First-principles data

Task: estimate the HSE06-D3(BJ)//r²SCAN+rVV10 result for bis(cyclopentadienyl)ruthenium adsorbed on a full inhibitor layer of trimethoxy(propyl)silane (bound by Si(nPr)(OMe)3 + H* → SiC5H13O2* + CH4O; 2.8 per nm²) on amorphous SiO2 with 4.1 OH/nm² (1.45 nm² periodic slab model) (remark: not checked against measurements; one patch of a glass that a learned potential made; the slab has a lower form).
Answer: adsorption energy of the intact molecule, negative when bound -0.55 eV

Task: estimate the r²SCAN+rVV10 result for HfCl4 adsorbed on a full inhibitor layer of aniline (bound by aniline + OH* → C6H6N* + H2O; 4.2 per nm²), less one molecule per cell, on amorphous HfO2 with 6.7 OH/nm² (1.19 nm² periodic slab model) (remark: not checked against measurements; it binds more strongly between the inhibitors; one patch of a glass that a learned potential made).
Answer: adsorption energy of the intact molecule, negative when bound -0.80 eV

Q: What does rev-vdW-DF2//r²SCAN+rVV10 give for (cyclopentadienyl)tris(dimethylamido)hafnium adsorbed on a full inhibitor layer of iodoethane (bound by EtI → C2H4* + I* + ½ H2; 2.7 per nm²), less one molecule per cell, on bare W(110) (1.48 nm² cell) (remark: not checked against measurements; the inhibitors move aside, over an unknown barrier; the reference layer relaxed to a lower form)?
A: The adsorption energy of the intact molecule, negative when bound is -1.10 eV.

Task: estimate the r²SCAN+rVV10 result for tetrakis(dimethylamido)molybdenum adsorbed on a full inhibitor layer of acetylacetone (enol) (bound by Hacac → C5H7O2* + ½ H2; 3.3 per nm²) on bare Mo(110) slab (1.54 nm² periodic slab model) (remark: not checked against measurements).
Answer: adsorption energy of the intact molecule, negative when bound -0.73 eV